Computed values

crystal; symmetry; functional; remark; result
yttrium scandium oxide (YSc3O6); Ia-3, No. 206; DFT (r2SCAN); -; "hole self-trapping energy 0.50 eV; hole polaron level above the VBM 1.61 eV; O-centered hole polaron level depth 1.61 eV"
1T-HfS2; P-3m1, No. 164; r2SCAN+rVV10; no self-trapped carrier was found; hole self-trapping energy 0.00 eV
magnesium platinum oxide (MgPtO3); R3c, No. 161; DFT (r2SCAN); no self-trapped carrier was found; hole self-trapping energy 0.00 eV
AlMgAsTe; R3m, No. 160; r2SCAN+rVV10; no self-trapped carrier was found; hole self-trapping energy 0.00 eV
Mg2NCl; R-3m, No. 166; r2SCAN+rVV10; no self-trapped carrier was found; hole self-trapping energy 0.00 eV
titanium tin oxide (Ti2Sn3O10); P4_2/mnm, No. 136; DFT (r2SCAN); -; "hole self-trapping energy 0.379 eV; hole polaron level above the VBM 1.50 eV"
rubidium lead chloride (RbPbCl3); Pnma, No. 62; r2SCAN+rVV10; -; "hole self-trapping energy 0.606 eV; hole polaron level above the VBM 1.61 eV"
barium scandium oxide (Ba2Sc2O5); Ima2, No. 46; DFT (r2SCAN); -; "hole self-trapping energy 0.401 eV; hole polaron level above the VBM 1.27 eV"
SiSe; Cmc2_1, No. 36; r2SCAN+rVV10; no self-trapped carrier was found; hole self-trapping energy 0.00 eV
CuMg2InSe4; Cm; DFT (r2SCAN); no self-trapped carrier was found; hole self-trapping energy 0.00 eV
magnesium mercury telluride (MgHg2Te3); Cc, No. 9; r2SCAN+rVV10; no self-trapped carrier was found; hole self-trapping energy 0.00 eV
Cu2AlBSe4; I-4; DFT (r2SCAN); no self-trapped carrier was found; hole self-trapping energy 0.00 eV
Zn2TeS; I-42d; DFT (r2SCAN); no self-trapped carrier was found; hole self-trapping energy 0.00 eV
zinc-blende ZnTe; -; r2SCAN+rVV10; no self-trapped carrier was found; hole self-trapping energy 0.00 eV
strontium indium aluminum selenide (SrInAlSe4); P4/nbm, No. 125; r2SCAN+rVV10; no self-trapped carrier was found; hole self-trapping energy 0.00 eV
lead zirconium oxide (PbZrO4); P2/c, No. 13; DFT (r2SCAN); -; "hole self-trapping energy 0.498 eV; hole polaron level above the VBM 1.42 eV"
monoclinic NaSbS2; C2/c; DFT (r2SCAN); no self-trapped carrier was found; hole self-trapping energy 0.00 eV
HfSi2O6; C2/c, No. 15; DFT (r2SCAN); -; "hole self-trapping energy 1.115 eV; hole polaron level above the VBM 2.78 eV"
Sc2GeO5; C2/c, No. 15; DFT (r2SCAN); -; "hole self-trapping energy 1.07 eV; hole polaron level above the VBM 2.49 eV"
kesterite-type CuLi2PS4; -; DFT (r2SCAN); -; "hole self-trapping energy 0.03 eV; hole polaron level above the VBM 0.22 eV"
rhombohedral double perovskite BiBa2SbO6; -; DFT (r2SCAN); no self-trapped carrier was found; hole self-trapping energy 0.00 eV
hafnium tungsten oxide (HfWO4); P-1, No. 2; DFT (r2SCAN); -; "hole self-trapping energy 0.452 eV; hole polaron level above the VBM 0.96 eV"
Ga2SiTe; I-42d, No. 122; DFT (r2SCAN); no self-trapped carrier was found; hole self-trapping energy 0.00 eV
BSe; R-3m; r2SCAN+rVV10; no self-trapped carrier was found; hole self-trapping energy 0.00 eV
KSbClF3; Pbca, No. 61; DFT (r2SCAN); -; "hole self-trapping energy 1.28 eV; hole polaron level above the VBM 2.87 eV; hole hopping activation energy Ea 0.44 eV"
Li3Bi5P6O24; R3, No. 146; DFT (r2SCAN); -; "hole self-trapping energy 1.05 eV; hole polaron level above the VBM 2.70 eV"
InZnON; Pca2_1, No. 29; r2SCAN+rVV10; no self-trapped carrier was found; hole self-trapping energy 0.00 eV
Ga3SiCN3; Pmn21; DFT (r2SCAN); no self-trapped carrier was found; hole self-trapping energy 0.00 eV
Bi3SbS6; P2_1/m, No. 11; r2SCAN+rVV10; no self-trapped carrier was found; hole self-trapping energy 0.00 eV
HgZn2Te3; Cc; r2SCAN+rVV10; no self-trapped carrier was found; hole self-trapping energy 0.00 eV
stannite InZn2CuS4; -; DFT (r2SCAN); no self-trapped carrier was found; hole self-trapping energy 0.00 eV
Au7PS6; P213; DFT (r2SCAN); no self-trapped carrier was found; hole self-trapping energy 0.00 eV